r2SCAN run on Ba2Mg3H10 (C2/m), at 600 K finished: median mean free path of heat carriers = 22 nm, thermal-conductivity-weighted median phonon group velocity = 2.8 km s⁻¹, median lifetime of heat-carrying phonons = 7.8 ps
r2SCAN+U run on Fe12O13 (P1, no. 1), at 300 K finished: median mean free path of heat carriers = 32 nm, thermal-conductivity-weighted median phonon group velocity = 3.2 km s⁻¹, median lifetime of heat-carrying phonons = 8.2 ps